formula, space group, method, volume [Å³ per atom]
LaHf2Cu3In6, "C2/m, monoclinic", GGA-PBEsol, 20.2